1. rock-salt MgO supercell with 4 of its 16 Mg atoms replaced by Zn, one quasi-random cell, stress-free, space group Fmm2: r2SCAN+rVV10 (remark: not checked against measurements) proportion of the valence band edge derived from oxygen states 0.69, proportion of the valence band edge derived from zinc states 0.30, CBM O fraction 0.45, CBM Zn fraction 0.34, CBM Mg fraction 0.20
2. Ruddlesden-Popper Ca5Sn4O13, stress-free, space group Cmc21: r2SCAN+rVV10 (remark: not checked against measurements) proportion of the valence band edge derived from oxygen states 0.93, CBM O fraction 0.51, CBM Sn fraction 0.39, CBM Ca fraction 0.11
3. a (100) superlattice of rutile TiO2 and SnO2, 7 and 1 cation planes in turn, stress-free, space group P2/m: r2SCAN+rVV10 (remark: not checked against measurements; the rutile cell can't hold a distortion that may lower it) proportion of the valence band edge derived from oxygen states 0.98, CBM Ti fraction 0.93, CBM O fraction 0.05